Q: What does HSE06 give for tetragonal SeTeZn₂ (space group P4̄m2, tetragonal)?
A: The calculated bandgap is 1.99 eV.
Experimentally, ZnSe0.5Te0.5 (alloy, F-43m) has a band gap of 2.3 eV.

Task: estimate the HSE06, with r2SCAN's spin-orbit correction result for TlMg2SbO6 (space group P-1).
Answer: calculated band gap energy E_g of the photodiode material 2.83 eV

Task: estimate the vdW-DF3-opt2 result for 1T-tantalum disulfide.
Answer: net magnetization 0.00 μB per atom

Q: What does Boltzmann equation in r2SCAN, with Rb's mass set to 204.4 give for tetragonal Rb₂SiTe₄Zn (space group I4̄2m, tetragonal) (temperature: 300, mass of: Rb, mass: 204.4)?
A: The share of κ_lat due to interband phonon tunnelling at room temperature (r2SCAN, Boltzmann equation, mass substitution on one element) is 8.16 %, the four-phonon scattering fraction for heat-carrying modes at room temperature from the Boltzmann transport equation with r2SCAN and an altered atomic mass for one element is 14.1 %, the phonon MFP at 50% κ_L accumulation at room temperature from the r2SCAN BTE with the atomic mass of one element modified is 8.9 nm, the κ_ph,a (300 K, r2SCAN BTE, modified mass for one atomic species) is 0.54 W/mK, the phonon thermal conductivity along the b axis at room temperature from r²SCAN Boltzmann transport calculations with the mass of one atomic species modified is 0.54 W/mK and the κ_L along c at room temperature (r2SCAN BTE, mass of one atomic species changed) is 1.60 W/mK.